Calculated properties

We ran r2SCAN ΔSCF on r2SCAN+rVV10 geometries on a surface O atom (bonded to 2 Hf, and to Si of the adsorbate; 0.1 Å below the adsorbate-free surface's top heavy atom) beside reacted trisilylamine (split into H6NSi2 (on Hf) and SiH3 (on O)) on (001) facet of monoclinic-phase HfO₂, fluorinated to 7.6 bridging F per nm² (areal coverage of 0.95 per square nanometer) (remark: its lab check passed, but had no case like this; one of several forms of this termination; the surface is metastable, as it has a lower form; other products may be lower) and found that its O 1s core-level binding energy (CLBE, from the surface's pre-adsorption vacuum level, aligned to one measured peak) is 537.56 eV, its ΔBE(O 1s) vs. the substrate peak is 1.12 eV, its initial-state term of ΔE_B(O 1s) relative to the substrate line is 0.44 eV and its final-state (screening) contribution to the O 1s binding energy shift from the substrate line is 0.68 eV. We ran r²SCAN on the P–Ga complex (PC–GaSi) in 4H-silicon carbide (4H polytype, charge 0, on the C site with 4 Si at 1.89 Å and the Si site with 4 C at 1.89 to 1.90 Å, atom: Ga with 3 C at 1.96 to 1.97 Å and 1 P at 2.20 Å, part of the defect) and found that its QTAIM atomic charge of Ga in the ground state is 1.15 e. We ran PBEsol on HSE06 geometries on the Sn–Sn complex (SnSi–SnSi) in low quartz (silica) (charge -1, spin 1/2, about C1 symmetry, nucleus: Sn with 4 O at 1.93 to 1.97 Å, part of the defect, 1.97 Å from the atom with the most spin) (remark: a lower, rearranged state exists) and found that its Voronoi spin population of the atom is 0.138 electrons. We ran PBEsol ΔSCF on r2SCAN geometries on an O atom (bonded to 2 Hf at 2.03 to 2.16 Å and 1 Zr at 2.05 Å; 2.9 Å from the defect's centre; 4.2 Å into the orthorhombic Hf0.5Zr0.5O2 from the electrode's outer plane that the polarization points away from) at Al on Zr's site (3.1 Å into the orthorhombic Hf0.5Zr0.5O2 from the electrode's outer plane that the polarization points away from) in a stack of orthorhombic Hf0.5Zr0.5O2 between TiN(111) electrodes with 5.6 more O per nm² (remark: atoms' shifts narrowly missed their lab check; one small model of the interface; the oxide has a head-to-head domain wall; the oxide's binding energies are probably too high) and found that its O 1s core-electron binding energy (CEBE) from the Fermi level, with one-line calibration to experiment is 531.22 eV. When N on O's site next to Ti on Mg's site in MgO (space group Fm-3m) (charge -1, spin 1, about C2 symmetry) is calculated with r2SCAN on HSE06 geometries, the N↑ − N↓ summed over all Mg atoms is 0.09 electrons, the N↑ − N↓ summed over all N atoms is 0.03 electrons, the N↑ − N↓ summed over all O atoms is 0.24 electrons and the N↑ − N↓ summed over all Ti atoms is 1.64 electrons. We ran TASK on nitrogen vacancy near the Al₂O₃/Al₀.₂₅Ga₀.₇₅N(0001) interface (Al₀.₂₅Ga₀.₇₅N side of interface 2, the N-face (0001̄) of Al₀.₂₅Ga₀.₇₅N facing Al₂O₃, 0.9 Å in, 1 Al and 3 Ga neighbours) (remark: one site in one model; a metastable level in HSE06; the same calculation in HSE06 missed its lab check) and found that its (+2/+1) charge transition level above the VBM of Al₀.₂₅Ga₀.₇₅N is 0.43 eV. When the aqueous cleavage of the Zn-O bond of Zn(OH)(H2O)2-OZn(OH)(H2O)2 (a cluster model of an oxide of In, Ga, Zn or Sn, such as IGZO or ITO) by acid hydrolysis with H3O⁺ (3 further explicit waters, etchant at 1 mol/L, hydrolysis) is calculated with PBE0-D3(BJ)/SMD//B3LYP-D4 (remark: this method missed its lab check; includes the metal's uptake of water; the metal may hold too few waters; forms with a further bridge, which can be much lower, were left out), the relative Gibbs energy of the pre-reactive complex (25 °C, separated reactants as zero) is -47.9 kJ/mol and the ΔG‡ (Zn–O cleavage, 25 °C, vs. separated reactants) is -11.7 kJ/mol. When GaSb (F-43m) with Sn on 3.12% of the Sb sites (5.5×10²⁰ cm⁻³) (periodic array of neutral dopants, at the undoped r2SCAN+rVV10 lattice, no spin-orbit coupling) is calculated with r²SCAN (remark: not checked against measurements), the hole Fermi energy measured down from the top of the valence band is 0.247 eV and the E_C − E_F is 0.731 eV. We ran DD-PBE0 on HSE06 geometries on F on O's site next to interstitial H in ZrSiO4 (space group I41/amd) (charge +1, spin 1/2, about C1 symmetry, nucleus: Si with 4 O at 1.60 to 1.73 Å, 3.11 Å from the atom with the most spin) (remark: this charge is never the stable one; the isotropic part lacks core polarization) and found that its ²⁹Si isotropic hf coupling (A_xx + A_yy + A_zz)/3 is -1.49 MHz and its ²⁹Si anisotropic hyperfine parameter b (with A∥ = a + 2b) is -0.35 MHz. We ran HSE on an oxygen divacancy (VO–VO) in ordered Hf₀.₅Zr₀.₅O₂ (space group Pc) (on the O site with 2 Hf + 1 Zr neighbours at a mean 2.11 Å and the O site with 2 Hf + 2 Zr neighbours at a mean 2.19 Å, net spin 1 μB at charge +3 and 0 μB at charge +2, metastable configuration at charge +3) (remark: one charge is never the lowest (negative U); the pair isn't bound at some charges; such values missed their lab check) and found that its Franck–Condon relaxation energy in charge state +3 after a vertical transition from charge state +2 is 1.00 eV, its electron–phonon coupling strength (Huang–Rhys factor) in charge state +3, from the geometry of charge state +2 is 29, its ħω_eff, charge state q = +3, along the +3/+2 configuration coordinate is 28 meV, its Franck–Condon relaxation energy in charge state +2 after a vertical transition from charge state +3 is 0.97 eV, its electron–phonon coupling strength (Huang–Rhys factor) in charge state +2, from the geometry of charge state +3 is 27 and its ħω_eff, charge state q = +2, along the +3/+2 configuration coordinate is 29 meV. When H_i defect in amorphous In-Mg oxide, cation ratio In:Mg = 5:1 (q = +1, H attached to an O that binds Mg at 2.17 Å, In at 2.24 Å and In at 2.25 Å, with the second-nearest O 1.79 Å from H) is calculated with r²SCAN (remark: a learned potential made the glass; this method's wavenumbers just missed their lab check), the harmonic O-H stretching frequency is 3142 cm-1, the O–H bond distance is 0.995 Å and the Bader net charge on hydrogen is 0.61 e. When one Cl atom captured by the C monovacancy in AlTi₂C (space group P6₃/mmc) is calculated with PBEsol on rescaled r2SCAN geometries (remark: not checked against measurements), the base-10 logarithm of the number of vacancies per host atom needed to bind half of the chlorine atoms at 100 °C is -34.5, the base-10 logarithm of the number of vacancies per host atom needed to bind half of the chlorine atoms at 400 °C is -19.2 and the base-10 logarithm of the number of vacancies per host atom needed to bind half of the chlorine atoms at 800 °C is -12.1.